DFT results

When the (11-20) surface of NiPdF6 [R-3] (d_slab = 4.9 Å) is calculated with PBEsol+U, the maximum spin magnetic moment on a single atom is 1.808 μB.

When the (100) surface of InY5Se4 [I4/m] (d_slab = 9.2 Å) is calculated with HSE, the density of states within about 0.2 eV of the Fermi energy is 0.335 states/eV per atom.

We ran optB88-vdW on the (100) surface of NbVB [I4/mmm] (8.2 Å film) and found that its density of states within about 0.2 eV of the Fermi energy is 0.771 states/eV per atom.

We ran r²SCAN on a neutral C vacancy in C [Fd-3m] (54-site supercell) and found that its mean outward displacement of first-shell atoms from the defect site is 0.122 Å and its maximum host-atom displacement Δr_max is 0.122 Å.

When a neutral P-on-Ga antisite defect (site 1 of 2) in Ga2InP3 [R3] (vs. pure elements, 24 atoms/cell) is calculated with PET-MAD-S 1.6 (machine-learned potential), the E_form is 2.43 eV.

When the (110) surface of ZnRu2V [Fm-3m] (d_slab = 6.3 Å) is calculated with HSE, the work function Φ is 4.59 eV.

When a neutral S vacancy in a sheet of WSTe (vs. pure elements, 36 atoms/cell) is calculated with MACE-MPA-0 (machine-learned potential), the E_form is 2.51 eV.

When the (11-20) surface of ZrNb3C3 [R3m] (6.3 Å film) is calculated with HSE, the density of states within about 0.2 eV of the Fermi energy is 0.541 states/eV per atom.